According to GGA-PBEsol, TlAuBa₂O₄ (P4/mmm) has an atomic volume of 19.4 Å^3/atom.

At the PET-OMat-S (machine-learned potential) level, CuSn (Cmcm) shows a formation enthalpy of 0.02 eV per atom.